FrGaF4 in I41/a, tetragonal
functional: r2SCAN
calculated band-gap energy: 6.6 eV

Ba2CoMnO6 in C2/m, monoclinic
functional: r2SCAN+U
atomic volume: 14 Å³ per atom

ordered Hg0.5Cd0.25Zn0.25S in P-4m2, tetragonal
functional: HSE06
calculated Eg (direct): 1.01 eV

Cu3Pd-covered Pd(111) subjected to +0.8% strain at T = 90 °C
functional: VASP (RPBE)
lowest swap energy with the first subsurface layer: -0.25 eV
energy of adsorption of CO on the surface: -1.39 eV
adsorbate–substrate stretch frequency of on-top CO: 442 1/cm
ν(C–O) of atop CO: 2052 1/cm

C–Si in Al26Ga10N36
functional: HSE06 momentum matrix elements and transition energies
radiative electron-capture coefficient Cn: 4.76 10⁻¹³ cm³/s

cubic rubidium hexabromotellurate
functional: r2SCAN+rVV10
atomic volume: 34 Å³ per atom

K3V5O14 in P31m
functional: r2SCAN
ΔEf: -2.5 eV per atom

Ir5Ga4Sn2 in P4/mmm
functional: r2SCAN
net spin moment: 0.0 Bohr magnetons per atom

Pt6B2Bi in R-3m, rhombohedral
functional: r2SCAN
atomic volume: 16 Å³ per atom

BiAsO4 in I41/a
functional: r2SCAN
ΔEf: -1.4 eV per atom
lab value: BiAsO4 (phase not stated): formation enthalpy -795.21 kJ/mol (298.15 K)

Na4ZnBeO4 in I222, orthorhombic
functional: r2SCAN
calculated Eg (direct): 3.10 eV

C-doped GaP (10^17 cm⁻³) grown at 900 °C with an anion share of 0
functional: our DFT code (r2SCAN)
log₁₀ of the free-hole density nh in cm⁻³: 16.98
acceptor level measured from the valence-band edge: 0.0392 eV
log₁₀(solubility/cm⁻³): 16.52
dopant supersaturation: 0.120 eV